First-principles data

Sr2MgSbAs (space group Cmc21)
functional: DFT-r2SCAN
electron effective mass m*: 0.34 m₀

KTlH₂F₄ (space group I422)
functional: DFT-HSE06
electron effective mass m*: 0.93 m₀

CdZn₄S₂Te₃ (space group Cm)
functional: r2SCAN+rVV10
electron effective mass m*: 0.14 m₀

CsBiS₂ (space group R3m)
functional: DFT-r2SCAN
electron effective mass m*: 0.26 m₀

MgCdHgS3 (space group Cm)
functional: DFT-PBEsol
electron effective mass m*: 0.14 m₀

RbKP₂F₈ (space group C2)
functional: BEEF-vdW
electron effective mass m*: 1.70 m₀

Sr₂AgAs (space group R3̄m)
functional: mBJ
electron effective mass m*: 0.30 m₀

Ca2SnGeSe4 (space group P2/m)
functional: DFT-r2SCAN
electron effective mass m*: 0.24 m₀

K₂CaCl₄ (space group C2/m)
functional: r2SCAN+D3(BJ)
electron effective mass m*: 0.89 m₀

MgLu₂O₄ (space group Fd3̄m)
functional: DFT-r2SCAN
electron effective mass m*: 0.41 m₀

Rb2Li2ZrTe4 (space group C222)
functional: DFT-r2SCAN
electron effective mass m*: 1.09 m₀

SrMg2AsP (space group P3m1), 1 + 1 superlattice
functional: SOGGA
electron effective mass m*: 0.36 m₀

Al₂Se₂Te (space group I4₁md)
functional: HLE17
remark: doubtful
electron effective mass m*: 0.55 m₀

Cd₂Al₂SiGeN₆ (space group P1)
functional: mBJ
electron effective mass m*: 0.33 m₀

Cu₂Al₂SeSTe₂ (space group C2)
functional: r2SCAN+D3(BJ)-ATM
electron effective mass m*: 0.22 m₀

Sn₃CdSSe₃ (space group R3m)
functional: DFT-r2SCAN
remark: doubtful: the gap is so narrow that the bands may be inverted
electron effective mass m*: 0.24 m₀

LuInOSe₂ (space group P4/nmm)
functional: mTASK
electron effective mass m*: 1.89 m₀

CsK₂Co₃Se₆ (space group C2/m)
functional: DFT (LDA)
remark: doubtful
electron effective mass m*: 0.29 m₀

HfPtSi (space group F4̄3m)
functional: SCAN+rVV10
electron effective mass m*: 1.08 m₀

SOBr₂ (space group P2₁/m)
functional: r2SCAN+D3(BJ)
electron effective mass m*: 2.07 m₀

GeSi13 (space group R3m)
functional: DFT (LDA)
electron effective mass m*: 0.26 m₀

K₃RbF₄ (space group Cmmm)
functional: r2SCAN+D4
electron effective mass m*: 0.52 m₀

ScTeH (space group P6̄m2)
functional: DFT-r2SCAN
remark: doubtful
electron effective mass m*: 0.36 m₀

SBN50 (space group P2/m)
functional: DFT-r2SCAN
electron effective mass m*: 0.87 m₀

La₂Br₄ICl (space group Amm2)
functional: HISS
electron effective mass m*: 1.11 m₀

Al₆NP₅ (space group Pmm2)
functional: DFT-r2SCAN
electron effective mass m*: 0.28 m₀

CuAl3Sb2Te2 (space group P-4m2)
functional: DFT-HSE06
remark: doubtful
electron effective mass m*: 0.21 m₀

KRbGa₂F₆ (space group P1)
functional: vdW-DF2
remark: doubtful
electron effective mass m*: 1.08 m₀

PdPbF₆ (space group R3̄)
functional: HSE12s+SOC
remark: doubtful: it relaxed to a cell whose proportions differ from the given one's by over 8%
electron effective mass m*: 0.61 m₀

MgHgSiGeP₄ (space group I4̄)
functional: DFT-r2SCAN
remark: doubtful
electron effective mass m*: 0.27 m₀

Mg₂SbAs₃ (space group C2)
functional: HSE12s
electron effective mass m*: 0.22 m₀

Sb4O4SeS (space group Pm)
functional: rVV10
electron effective mass m*: 0.47 m₀